vacancy-ordered double perovskite Rb2PdBr6 in Fm-3m, (110) surface, 3.6 Å film | r2SCAN+D3(BJ)-ATM | electron affinity: 5.3 eV
La$_2$CuZn$_4$Al$_3$ in P-4m2, tetragonal, neutral Cu-on-Al antisite (5-fold site), 30 atoms/cell | DFT-PBEsol | density of states within about 0.4 eV of the Fermi level: 0.539 states/eV per atom
Ag$_6$InAl in P4/mmm, tetragonal, Pt-for-Ag substitution (next to 8 Ag, 2 Al and 2 In), 1 out of 24 | r2SCAN+SOC | density of states within about 0.4 eV of the Fermi level: 0.309 states/eV per atom
HgBiAs, (11-20) film, about 8 Å thick | DFT-PBEsol | ionization energy: 4.4 eV
Y6C2PS3 in C2/m, (010) surface, 5.6 Å film | DFT-r2SCAN | mean distance to the nearest neighbour: 2.485 Å | distance between the film's outermost nuclei: 4.056 Å | shortest distance between two atoms: 2.293 Å
Ba3CaRu2O9 in P63/mmc, neutral O vacancy (next to 2 Ru), 30-atom cell | DFT-r2SCAN (remark: not the ground state) | mean outward shift of the defect site's first shell of neighbours: -0.024 Å | largest shift of a host atom: 0.262 Å
Al$_3$GaSe$_2$S$_2$Te$_2$ in P1, triclinic | DFT-r2SCAN | mean electron mass: 0.40 m_e
Ta$_3$NbRu$_2$ in Amm2, orthorhombic | DFT-r2SCAN | volume: 16 Å³/atom
MgAgCu$_2$ in I4/mmm, tetragonal, (100) facet, d$_{slab}$ = 9.6 Å | DFT (LDA) (remark: doubtful: it includes the strain energy of another functional's geometry) | surface energy: 1.4 J/m2
Ti3Ir2In3 in P-62m, Sc substituting for Ti, 1 in 9 | SOGGA | density of states within about 0.4 eV of the Fermi level: 0.509 states/eV per atom
Ni$_3$AuInBi in P3m1, trigonal | DFT-r2SCAN | volume: 16 Å³/atom
SrPd$_2$Bi$_2$ in P-1, triclinic, Mg-for-Bi substitution (5-fold site), 1 out of 12 | PET-OMAD-S (machine-learned potential) | substitution energy: 0.3 eV
Sr$_4$SbBr$_5$ in C2/m, monoclinic, (010) facet, d$_{slab}$ = 9.2 Å | HISS | ionization energy: 4.2 eV
InN in F-43m, cubic, Y-for-In substitution, 1 out of 16 | DFT-PBEsol | lattice constant a: 5.002 Å | mean distance from the doped site to its 4 nearest neighbours: 2.227 Å | change in volume per atom: 0.905 %
BeCdSe$_2$ in I-42d, tetragonal, (110) facet, d$_{slab}$ = 4.0 Å | PET-OMat-S (machine-learned potential) | surface energy: 0.3 J/m2
V3O7 in Pmmn | revM11 | largest spin moment on one atom: 1.022 μB